Calculated properties

EAM (force field) predicts that TiWAl<sub>6</sub> (#123) (-0.8% biaxial strain in the (001) plane) (remark: doubtful: it relaxed to a cell whose proportions differ from the given one's by over 8%) has a mean atomic volume of 16.8 Å³ per atom.
r2SCAN predicts that fluorite-type AuGa<sub>2</sub> has an elastic modulus C<sub>44</sub> of 26.72 GPa, a VRH Poisson's ratio of 0.399, an aggregate compressional wave velocity V<sub>P</sub> of 3.390 km s⁻¹, a transverse wave speed c<sub>T</sub> in a polycrystalline solid of 1.391 km s⁻¹ and a θ<sub>D</sub> from elastic constants of 175.7 K. Measurements on it find a Debye temperature of 192 K (CaF2 type, calorimetric, from 1.4-4.2 K heat capacity, low-temperature calorimetry).
PBEsol gives BaCaTi2O6 (Fm-3m) (-2.4% biaxial strain in the (001) plane) (remark: doubtful) a directional harmonic mean hole mass ⟨1/m<sub>h</sub>*⟩⁻¹ of 1.101 mₑ.
PBE predicts that a 2D slab of NbSnSe<sub>4</sub> (on the lattice of NbSnS4) has a DOS within ~0.2 eV of E<sub>F</sub> of 0.433 states/eV per atom.